{"formula": "a Si dangling bond (backed by three O) near the interface of SiO2 on the polar faces of 4H-SiC", "case": "4.6 Å into the amorphous SiO2 from interface 1, the Si face, (0001), of 4H-SiC against SiO2, total charge 0, reaction: Si-H + H′2 → Si-H′ + HH′", "xc": "HSE06 + transition-state theory with a kT/h prefactor", "remark": "one path at one site in one model; this method missed its lab check", "log10(k_f/s⁻¹) with zero-point energy correction at 125 °C": -23.9, "log10(k_f/s⁻¹) with zero-point energy correction at 400 °C": -8.6, "log10(k_rev/s⁻¹) with zero-point energy correction at 125 °C": -23.7, "log10(k_rev/s⁻¹) with zero-point energy correction at 400 °C": -8.5}
{"formula": "Si dangling bond back-bonded to two O atoms and one Si atom near the SiO2/Si0.75Ge0.25(110) interface (Si0.75Ge0.25 strained to Si)", "case": "1.4 Å into the amorphous SiO2 from interface 1, total charge 0, reaction: Si• + HCl → Si-Cl + H", "xc": "r2SCAN+rVV10 + transition-state theory with a kT/h prefactor", "remark": "one path at one site in one model; not checked against measurements", "log10(k_f/s⁻¹) with zero-point energy correction at 125 °C": 7.3, "log10(k_f/s⁻¹) with zero-point energy correction at 400 °C": 9.8, "log10(k_rev/s⁻¹) with zero-point energy correction at 125 °C": 4.6, "log10(k_rev/s⁻¹) with zero-point energy correction at 400 °C": 8.3}
{"formula": "SiO2 on Si(001)", "case": "Si dangling bond (backed by three Si, a model of the Pb1 centre) near the interface, 0.6 Å into the Si from interface 2, total charge 0, reaction: Si-H + H′2 → Si-H′ + HH′", "xc": "r2SCAN + transition-state theory with a kT/h prefactor", "remark": "one path at one site in one model; the same calculation in HSE06 missed its lab check", "log10(k_f/s⁻¹) with zero-point energy correction at 125 °C": -18.5, "log10(k_f/s⁻¹) with zero-point energy correction at 400 °C": -5.4, "log10(k_rev/s⁻¹) with zero-point energy correction at 125 °C": -21.0, "log10(k_rev/s⁻¹) with zero-point energy correction at 400 °C": -6.9}
{"formula": "oxygen vacancy near the a-SiO2/a-InGaZnO4 interface", "case": "0.8 Å into the amorphous InGaZnO4 from interface 1, total charge 0, reaction: among the atoms of the O vacancy + H2, a step that breaks Ga-H, In-O, In-O, In-Si and O-H and forms Ga-H, In-O, In-O and Si-H", "xc": "RPBE + transition-state theory with a kT/h prefactor", "remark": "one path at one site in one model; a more direct path may be much lower; not checked against measurements", "log10(k_f/s⁻¹) with zero-point energy correction at 125 °C": -0.3, "log10(k_f/s⁻¹) with zero-point energy correction at 400 °C": 5.3, "log10(k_rev/s⁻¹) with zero-point energy correction at 125 °C": -2.4, "log10(k_rev/s⁻¹) with zero-point energy correction at 400 °C": 4.1}
{"formula": "a Si dangling bond (backed by two Si and one O) near the interface of HfO2/SiO2 on Si(001) (model 2)", "case": "0.5 Å into the Si from interface 1, the upper (001) face of Si against SiO2, total charge +1, reaction: Si-H + H in a bond of the channel → bare Si + H2", "xc": "HSE06 + transition-state theory with a kT/h prefactor", "remark": "one path at one site in one model; this method missed its lab check", "log10(k_f/s⁻¹) with zero-point energy correction at 125 °C": -1.0, "log10(k_f/s⁻¹) with zero-point energy correction at 400 °C": 4.9, "log10(k_rev/s⁻¹) with zero-point energy correction at 125 °C": 2.9, "log10(k_rev/s⁻¹) with zero-point energy correction at 400 °C": 7.2}